Simulation summary

1. Ta2N(0001) [P-31m]/Ag(111) [Fm-3m]: r²SCAN+rVV10 interface separation energy 3.24 J/m2, shortest nearest-neighbour distance across the interface 2.70 Å, contact potential 0.51 eV
2. R-3m Bi(01-12) on I4/mmm CsAuCl3(001): r²SCAN+rVV10 with HSE06 band edges (remark: this method failed a lab check: a barrier's change between two metals on one substrate) Schottky barrier height for electrons 0.13 eV, Schottky barrier height for holes 0.71 eV
3. AgLaOS(001) [P4/nmm] on MgSiAs2(001) [I-42d]: r²SCAN+rVV10 with HSE06 band edges VBO (AgLaOS relative to MgSiAs2) -0.51 eV, CBO (AgLaOS relative to MgSiAs2) 0.12 eV
4. HfSiS(001) [P4/nmm]/Cu(100) [Fm-3m]: r²SCAN+rVV10 interface separation energy 1.48 J/m2, shortest nearest-neighbour distance across the interface 2.35 Å, contact potential 0.11 eV
5. Hf3Ni gate electrode on a-Al2O3: r2SCAN (remark: a learned potential made the glass; this method failed a lab check: effective work function on HfO₂) metal gate effective work function 3.680 eV
6. La5Si3 contact to Si(001), with Mg segregation: r²SCAN with HSE06 band edges (remark: this method failed its lab check) Schottky barrier height for electrons 0.15 eV, Schottky barrier height for holes 0.96 eV
7. NbNi3 contact to 6H-SiC(0001): r²SCAN with HSE06 band edges (remark: this method failed its lab check) Schottky barrier height for electrons 1.28 eV, Schottky barrier height for holes 1.63 eV
8. GaN(100) [F-43m]/BeO2H2(001) [P2_12_12_1]: r²SCAN+rVV10 interface separation energy 4.23 J/m2, shortest nearest-neighbour distance across the interface 1.03 Å, interface dipole barrier 4.35 eV